First-principles data

formula	space group	method	remark	energy of formation [eV/atom]	experiment
BaF6Si	R-3m, no. 166	PBEsol	-	-3.6	formation enthalpy -2894 kJ/mol (298 K)
CoGe6Ir3Rh2Sr3	F222, no. 22	r2SCAN	-	-0.7	-
CoCuIn8Pd2	I4/mmm, no. 139	HSE06	-	-0.2	-
Y3PdCu2	P4/mmm	SCAN+rVV10	doubtful: it includes the strain energy of another functional's geometry	-0.5	-